Crystal & Space group & Case & Method & Result \\
\hline
PtTa7 & I4/mmm, no. 139 & - & DFT-r2SCAN & lowest optical phonon at the zone centre (negative if imaginary) 101.8 cm⁻¹ \\
NiC2N2SeS & Cm, no. 8 & +1.5% [010] uniaxial strain & r²SCAN+rVV10 & lattice constant a 10.50 Å; lattice constant b 3.744 Å; lattice constant c 6.072 Å; density 3.170 g/cm³; mean distance to the nearest neighbour 1.432 Å; shortest distance from N to its first shell of neighbours 1.162 Å \\
Sn2ZrS5Se & Cm, no. 8 & - & r²SCAN+rVV10 & mean electron mass 0.86 electron masses \\
Mo4HfSc & F-43m, no. 216 & - & SOGGA & density of states within about 0.2 eV of the Fermi level 0.706 states/eV per atom \\